First-principles data

Cu2MgSiS4(110) covered by trigonal La2O3(0001) was studied in r²SCAN+rVV10, where its ideal work of separation (W_sep) equals 0.704 J m⁻², its shortest film–substrate distance equals 1.90 Å and its interface dipole Δ equals -1.05 eV.

Fm-3m CoSi2(110) on Pmc21 AlGaN2(010) [wurtzite (10-10)], fit 4 was studied in r²SCAN+rVV10 with HSE06 band edges (remark: this method failed a lab check: a barrier's change between two metals on one substrate), where its n-type SBH equals 1.82 eV and its p-type SBH equals 2.57 eV.

KLaO2(0001) covered by AuSn(0001) was studied in r²SCAN+rVV10 (remark: this method failed a lab check: work of separation), where its ideal work of separation (W_sep) equals 0.799 J m⁻².

Pd2Ge(10-11) covered by Nb(100) was studied in r²SCAN+rVV10, where its ideal work of separation (W_sep) equals 3.92 J m⁻², its shortest film–substrate distance equals 2.62 Å and its contact potential difference Φ(Nb) − Φ(Pd2Ge) equals -0.984 eV.